Computed values

With RPBE//r2SCAN+rVV10, we obtain for the reaction O(surface) + 2 HF(g) → 2 F(surface) + H2O(g) on initially bare m-WO3(001) after substitution of 0.9 O/nm² by 2 F per O removed (1.08 nm² surface cell) (remark: not checked against measurements) a coverage-averaged reaction energy, 0 → this coverage of -0.39 eV.
Calculations on the CH3OH* → CH2OH* + H* step on the (211) facet of Ir precovered with 1.6 hfac per nm² (1.82 nm² cell, hfac: hexafluoroacetylacetonate) with RPBE//rev-vdW-DF2 yield a reaction barrier measured from the adsorbed reactant of 0.64 eV and a transition-state energy relative to the separately adsorbed products of 1.05 eV.
Calculations on one Ar atom in Hf2Si2O5N2 in the amorphous state (at one supercell's bottleneck, with a closest Ar–O contact of 2.51 Å and its centre 1.04 Å from the nearest atom of the empty host) with transition-state theory on r2SCAN+rVV10 (remark: not checked against measurements; a learned potential made the glass; bonds of the glass change; what the saddle joins is unconfirmed; the top is approximate, as no saddle converged; uncertain by an order of magnitude or more; a real film may be far more permeable) yield a log₁₀[P/(mol m⁻¹ s⁻¹ Pa⁻¹)] (that cell, dilute gas, 25 °C) of -91.4, a log₁₀[P/(mol m⁻¹ s⁻¹ Pa⁻¹)] (that cell, dilute gas, 200 °C) of -62.9, a log₁₀[P/(mol m⁻¹ s⁻¹ Pa⁻¹)] (that cell, dilute gas, 400 °C) of -48.5 and a log₁₀[P/(mol m⁻¹ s⁻¹ Pa⁻¹)] (that cell, dilute gas, 900 °C) of -33.9.
Calculations on Co(CO)2(NO)* → Co(CO)(NO)* + CO* on Co(0001) with harmonic transition-state theory on r2SCAN+rVV10//rev-vdW-DF2 (remark: the same calculation in rev-vdW-DF2 missed its lab check on barriers; a ligand is bound by another atom than usual) yield a log10 of the forward rate constant in s⁻¹ at 200 °C of 5.9, a log10 of the forward rate constant in s⁻¹ at 300 °C of 7.2 and a log10 of the forward rate constant in s⁻¹ at 400 °C of 8.0.
With r²SCAN, we obtain for He trapped at a vacancy of N in ZrN (Fm-3m) (He next to 3 Zr and 3 N, including the vacancy's formation, He taken from He gas, removed N referred to the pure element) (remark: not checked against measurements) a solution energy without ZPE correction of 6.61 eV and an E_sol (with ZPE) of 6.71 eV.
Calculations on an O atom (bonded to 3 In and 1 Zn; 3.38 Å from the defect) at interstitial H (charge -1; as a hydroxyl; nearest metals Zn at 2.5 Å, Zn at 2.6 Å, Zn at 2.6 Å, In at 2.7 Å and In at 2.8 Å) in In-Zn-O in the amorphous phase (In:Zn at. ratio 2:1) with r²SCAN (remark: not checked against measurements; a learned potential made the glass; it may ionize in a larger cell; metals trap two of the electrons, and in HSE06 such forms are almost never as stable as charge +1; without the cell's charged background, about 0.2 eV higher per unit of positive charge; with the core hole its sign may differ) yield an initial-state contribution to the O 1s binding energy shift from the average over O atoms in the defect-free film of 0.71 eV and an initial-state contribution to the O 1s binding energy shift, referenced to the same atom with no defect present of 0.21 eV.
With ωB97M-V/C-PCM//B3LYP-D4, we obtain for the aqueous cleavage of the Si-O bond of Si(OH)3-OB(OH)3⁻ (a cluster model of borosilicate glass) by HF with H3PO4 (with 3 extra water molecules treated explicitly, 1 mol L⁻¹ preassembled etchant, via an associative pathway) (remark: this method missed its lab check) a Gibbs free energy of the reactant complex relative to the separated reactants at 25 °C of -40.7 kJ mol⁻¹, a relative Gibbs energy of TS1 (Si-F formation, 25 °C, separated reactants taken as zero) of 17.1 kJ mol⁻¹, a relative free energy ΔG of the adduct IM1 at 25 °C (separated reactants taken as zero) of -6.6 kJ mol⁻¹, a relative Gibbs energy of the adduct INT2 (25 °C, separated reactants as zero) of -11.3 kJ mol⁻¹, a free energy of the third transition state (Si-O bond breaking) with respect to the isolated reactants at 25 °C of -7.8 kJ mol⁻¹ and a Gibbs energy ΔG of the post-reactive complex relative to the reactants at infinite separation (25 °C) of -30.0 kJ mol⁻¹.
Calculations on the reaction 2 MoOCl4(g) + 9/2 H2(g) + NH3(g) → Mo2N(s) + 8 HCl(g) + 2 H2O(g) with rev-vdW-DF2 (remark: this method missed its lab check, putting depositions too far uphill) yield a reaction energy (electronic) of 1.30 eV, a ΔrG at 200 °C, pi = 1 bar for every gas of -0.48 eV, a ΔrG at 300 °C, pi = 1 bar for every gas of -0.86 eV and a ΔrG at 400 °C, pi = 1 bar for every gas of -1.24 eV.
With HSE06-D3(BJ)//r2SCAN+rVV10, we obtain for the reaction O-H* + O-Mn(C5H5)* → (O)2Mn* + CpH (later ligand exchange; following O-H* + MnCp2 → O-Mn(C5H5)* + CpH; the grafted Mn is bonded to one O and one OH of the surface) on amorphous SiO2 with 4.1 OH/nm² (1.45 nm² surface cell) (remark: not checked against measurements; one patch of a glass that a learned potential made) a ΔE to the non-interacting products (reaction energy) of 1.37 eV, an energy of reaction to the adsorbed products (desorption not included) of 0.15 eV and a ΔE_des of the gaseous product of 1.22 eV.
Calculations on a Ga dangling bond (backed by three N) with Mg in place of the Ga near the interface of HfO2 on GaN(0001) (0.7 Å into the GaN from interface 1, the Ga face, (0001), of GaN against HfO2) with HISS (remark: one site in one model; shallow levels aren't counted) yield a sole stable charge state within the GaN band gap of 0.00 e.
With r²SCAN, we obtain for an In atom (bonded to 6 O; to 7 O without the defect; 2.60 Å from the defect) at interstitial H (charge +1; as a hydroxyl; nearest metals In at 2.6 Å, In at 2.6 Å, In at 2.6 Å, Zn at 2.7 Å and Zn at 3.0 Å) in amorphous InGaZnO4 quenched at 3 K/ps (remark: such values missed their lab check, which had only other elements; a learned potential made the glass) a ¹¹⁵In NQCC (C_Q) of -153 MHz and an EFG asymmetry parameter η of 0.88.
With PBE0-D3(BJ)/SMD//B3LYP-D4, we obtain for the wet-etch step in which HCl in water breaks the Ge-O bond of the SiGe cluster model GeH(SiH3)2-OH (+3 explicit H2O, [preassociated etchant] = 1 M, direct path, no adduct, not the lowest found) (remark: this method missed its lab check) a Gibbs free energy of activation ΔG‡ at 25 °C for the greatest climb from the reactants or any previously reached minimum of 30.7 kJ mol⁻¹.
Calculations on a nearest-neighbor B_C–B_Si pair in 3C-SiC (3C, Q = +1 e, C3v geometry) with PBEsol at r2SCAN's lattice (remark: may depend on the cell's size and k-points) yield a mean separation of 3 neighboring carbon atoms from the defect's boron atom closest to carbon of 1.642 Å and a mean separation of 3 neighboring silicon atoms from the defect's boron atom closest to silicon of 1.957 Å.
With HSE06 ΔSCF, we obtain for an N atom (bonded to 2 Si at 1.73 to 1.75 Å and 1 Ga at 1.94 Å; 0.0 Å from the defect's centre; 1.2 Å into the amorphous Si3N4 from the interface at the Ga face (0001) of GaN) at an N dangling bond (backed by two Si and one Ga) (charge -1; 1.2 Å into the amorphous Si3N4 from the interface at the Ga face (0001) of GaN) in a stack of GaN/Si3N4 heterostructure formed on the polar surfaces of GaN (remark: atoms' shifts narrowly missed their lab check; one small model of the interface) a N 1s chemical shift relative to the same atom in the absence of the defect of -2.54 eV.
With r²SCAN, we obtain for Al3Sc (Pm-3m) (L12 structure, in uniaxial strain normal to (110), lateral lattice held) a small-strain longitudinal modulus of 209 GPa.
With optB88-vdW on rev-vdW-DF2 geometries, we obtain for an ordered monolayer of the phosphonic acid C6H6F9O3P (R-PO(OH)2 → RPO3H* + ½ H2, R = 1H,1H,2H,2H-perfluorohexyl) on unfunctionalized RuAl(110) (3.19 molecules/nm², 2 per cell) (remark: this kind of calculation missed its lab check; r2SCAN+rVV10's magnetism here may be an artefact; such changes were mostly too negative; noisy by about 0.05 eV) an overlayer-induced change in work function ΔW of -0.17 eV.